Calculated properties

amorphous ZrSiO4, reaction Si-O + NH3 → Si-NH2 + H-O of one molecule with one Si-O bond, at one 1.64 Å bond picked as typical, with the attacked Si bonded to 4 O, and the leaving O to 2 Si at an angle of 120° to the bond | r2SCAN+rVV10 (remark: barely checked against measurements; a learned potential made the glass; other bonds change too; probably about 0.2 eV too low, to judge by coupled cluster on molecules; the search is unsure in glasses with a metal; the highest of 2 saddles; includes the molecule's move from another atom, where it may react more easily) | activation energy E_a from the lowest-energy pre-reaction state at the bond: 2.58 eV
β-Si3N4(0001) with 6.0 NH2 and 6.0 NH per nm², reaction N-Zr(C5H5)(NH2)2* + NH3 → N-Zr(NH2)3* + CpH (co-reactant's ligand exchange; following N-H* + ZrCp(NMe2)3 → N-Zr(C5H5)(NMe2)2* + HNMe2 and then N-Zr(C5H5)(NMe2)2* + NH3 → N-Zr(C5H5)(NH2)(NMe2)* + HNMe2 and then N-Zr(C5H5)(NH2)(NMe2)* + NH3 → N-Zr(C5H5)(NH2)2* + HNMe2; the grafted Zr is bonded to one NH of the surface), 1.50 nm² cell | HSE06-D3(BJ)//r2SCAN+rVV10 with a CCSD(T) cluster correction (remark: r2SCAN+rVV10 missed its lab check on barriers; a higher saddle may lie on the way) | activation energy E_a measured from the adsorbed state: 2.30 eV | TS energy relative to isolated reactants: 1.54 eV | E(TS) − E(adsorbed products): 0.65 eV
(001) surface of monoclinic HfO₂, hydroxylated with 7.6 bridging OH per nm², reaction O-H* + O-ZnEt* → (O)2Zn* + C2H6 (later ligand exchange; following O-H* + ZnEt2 → O-ZnEt* + C2H6; the grafted Zn is bonded to two O and one OH of the surface), 1.06 nm² supercell | rev-vdW-DF2//r2SCAN+rVV10 (remark: r2SCAN+rVV10 missed its lab check on barriers) | barrier height ΔE‡: 1.66 eV
bare c(4×4)β-reconstructed GaAs(001) surface, reaction NH3(g) → NH2* + H* (dissociative adsorption) at the two atoms of one dimer (bare As and bare As), at the center dimer of a dimer block, 1.28 nm² supercell | r2SCAN+rVV10 (remark: this method missed its lab check on barriers) | E_a from the adsorbed state: 2.35 eV | E_TS relative to separated reactants: 2.05 eV